DFT results

CuAg4 (Cmcm) by GGA-PBEsol -> formation energy per atom 0.1 eV atom⁻¹
Al4PAs3 (P-4m2), Si substituting for P, 1 in 4 by HSE (remark: doubtful) -> total spin magnetic moment of the cell 1 μ_B